Calculated properties

VRu2Si (P4/mmm); HSE; calculated band gap: 0.00 eV
cinnabar-type mercury(II) oxide; evGW0@r2SCAN; calculated band gap: 2.32 eV; vs experimental value: HgO (Pnma): band gap 2.19 eV (photoconductivity)
tetragonal Ag<sub>2</sub>GaSn (P4/mmm); HISS; calculated band gap: 0.00 eV
tetragonal CaCo<sub>2</sub>Si<sub>2</sub> (I4/mmm), (001) plane strained biaxially by +1.2%; BEEF-vdW; calculated band gap: 0.00 eV